{"compound": "amorphous SiO2 with 4.1 OH per nm²", "system": "reaction O-H* + CoCp2 → O-Co(C5H5)* + CpH (CoCp2 = bis(cyclopentadienyl)cobalt) at a full inhibitor layer of (dimethylamino)trimethylsilane (bound by SiMe3(NMe2) + H* → SiC3H9* + C2H7N; 2.8 per nm²), less one molecule per cell,, 1.45 nm² cell, gas at 10 Pa", "method": "transition-state theory on HSE06-D3(BJ)//r2SCAN+rVV10", "remark": "not checked against measurements; its electronic state is in doubt; one patch of a glass that a learned potential made; the slab has a lower form; with estimated vibrations", "log10(net TOF / s⁻¹) at 150 °C, without competing reactions": -11.4, "log10(net TOF / s⁻¹) at 250 °C, without competing reactions": -9.5, "log10(net TOF / s⁻¹) at 350 °C, without competing reactions": -8.2}